Simulation summary

## SiO₂(101) (α-cristobalite) with 4.9 F nm⁻², ligand transfer F* + Ga(CH3)3 → CH3* + GaF(CH3)2, which hands CH3 to a top Si atom (originally bonded to 3 O and 1 F), surface unit cell of 1.63 nm²
RPBE//r2SCAN+rVV10 results
remark: not checked against measurements
reactant adsorption energy before reaction (negative means binding): 0.25 eV
reaction energy ΔE = E(separated products) − E(separated reactants): -0.01 eV
reaction energy from the separated reactants to the adsorbed products, before desorption: 0.51 eV
product desorption energy: -0.51 eV

## isolated Ti⁰–Mo⁰ atom pair, lowest electronic state found, unrestricted calculation
scalar-relativistic r2SCAN results
2M_S at R = 0.6 Å: 0.00
2M_S at R = 0.7 Å: 0.00
2M_S at R = 0.8 Å: 0.00
2M_S at R = 0.9 Å: 0.00
2M_S at R = 1 Å: 0.00
2M_S at R = 1.1 Å: 0.00

## gaseous [In(vinyl)3]2
PBE0-D3(BJ) results
total dipole moment: 0.00 D
HOMO energy, E_HOMO: -7.08 eV
calculated HOMO–LUMO gap: 5.87 eV
ZPE correction to the electronic energy: 657.8 kJ/mol
standard molar entropy at 298 K: 648 J/(mol K)
harmonic IR peak position of the most intense band: 462 cm⁻¹

## InGaZnO₄ (amorphous, low density, 5.53 g/cm³), O atom (of a hydroxyl; neighbours Zn at 2.12 Å (which has 4 O), In at 2.17 Å (5 O), In at 2.21 Å (6 O); H at 0.986 Å; 0.99 Å from the defect) at interstitial H (charge +1; as a hydroxyl; nearest metals In at 2.5 Å, Zn at 2.6 Å, In at 2.6 Å, Zn at 2.7 Å and Ga at 2.9 Å)
DFT (r2SCAN) results
remark: such values missed their lab check; a learned potential made the glass; includes a lasting rearrangement of the glass
NQCC C_Q for ¹⁷O: -4.64 MHz
quadrupolar asymmetry parameter ηQ: 0.38

## a-InGaO (In:Ga = 3:1), In atom (bonded to 6 O; 2.59 Å from the defect) at interstitial H (charge -1; as a hydroxyl; nearest metals In at 2.6 Å, Ga at 2.6 Å, In at 2.8 Å, In at 2.8 Å and In at 3.1 Å)
DFT (r2SCAN) results
remark: not checked against measurements; a learned potential made the glass; it may ionize in a larger cell; metals trap two of the electrons, and in HSE06 such forms are almost never as stable as charge +1; includes a lasting rearrangement of the glass; without the cell's charged background, about 0.2 eV higher per unit of positive charge; with the core hole its sign may differ
In 1s binding energy shift in the initial-state approximation, relative to the In mean in the pristine film: 0.04 eV
initial-state chemical shift of the In 1s XPS binding energy from the same atom's defect-free value: 0.47 eV

## hydroxylated TiO₂ (anatase) (001), 4.7 terminal OH/nm^2, reaction O-H* + MoO2Cl2 → O-MoO2Cl* + HCl (first ligand exchange), surface cell area 1.28 nm²
RPBE//r2SCAN+rVV10 results
remark: not checked against measurements; a more strongly bound state lies off this path
reactant adsorption energy (negative if bound): 0.03 eV

## CsCl-type LuPd [Pm-3m], r2SCAN-relaxed structure
LAK + Boltzmann transport with a constant mean free path results
remark: the same calculation in r2SCAN missed its lab check
apparent Hall density at T = 295 K based on the magnitude of the average RH: 9.19 ×10²² cm⁻³
Hall mobility at 295 K normalized to a 1 nm mean free path: 0.809 cm2/V·s

## reaction Mo(N(CH3)2)* → Mo* + N(CH3)2* on Si-terminated hexagonal MoSi2(10-11)
RPBE//rev-vdW-DF2 results
remark: this method puts whole depositions too far uphill
energy change of the surface reaction, each species adsorbed on its own: 0.76 eV